formula & system & method & Sc-C distance (breaking bond) [Å] & Sc-C Mayer bond order (breaking bond) & H-O distance (breaking bond) [Å] & H-O Mayer bond order (breaking bond) & Sc-O distance (forming bond) [Å] & Sc-O Mayer bond order (forming bond) \\
\hline
transition state of the gas-phase protolysis Sc(Me-amd)Cp2 + HCOOH → Sc(Me-amd)(HCOO)Cp + CpH & singlet path; Me-amd: N,N'-dimethylacetamidinate & ωB97X-D3(BJ) & 2.47 & 0.66 & 1.24 & 0.45 & 2.11 & 0.39 \\